First-principles data

Within r²SCAN, Nb$_6$C$_5$As in No. 162 is found to have a near-Fermi-level density of states (DOS, window half-width ≈ 0.4 eV) of 0.472 states/eV per atom.
Within EV93, Ni$_6$Cu$_5$Al in No. 71 is found to have a near-Fermi-level density of states (DOS, window half-width ≈ 0.4 eV) of 1.107 states/eV per atom.
Within SG4, Lu2Pt in Pnma is found to have a near-Fermi-level density of states (DOS, window half-width ≈ 0.4 eV) of 0.861 states/eV per atom.
Ni$_2$InSn$_3$ in No. 224 was studied in GGA-PBEsol, where its near-Fermi-level density of states (DOS, window half-width ≈ 0.4 eV) equals 0.348 states/eV per atom.
BiAsS in No. 62 was studied in HSE, where its near-Fermi-level density of states (DOS, window half-width ≈ 0.4 eV) equals 0.042 states/eV per atom.
Within LDA, Ga7N3As4 in R3m is found to have a near-Fermi-level density of states (DOS, window half-width ≈ 0.4 eV) of 0.076 states/eV per atom.
Mg$_2$Hf$_2$SbAs in No. 63 was studied in r2SCAN-L, where its near-Fermi-level density of states (DOS, window half-width ≈ 0.4 eV) equals 0.425 states/eV per atom.
SrCaAu$_2$F$_8$ in No. 97 was studied in GGA-PBEsol (remark: doubtful: a missing or small moment may come from starting with too little spin, or none), where its near-Fermi-level density of states (DOS, window half-width ≈ 0.4 eV) equals 0.434 states/eV per atom.